Simulation summary

r2SCAN+SOC predicts that PtAu3 [P-6m2] (remark: doubtful: it includes the strain energy of another functional's geometry) has a formation energy from the elements of 0.03 eV/atom.

HISS gives a (001) film of BaCaSn (approximately 10 Å thick, with Mg on the outermost Ba sites) a calculated smallest direct gap of 0.947 eV.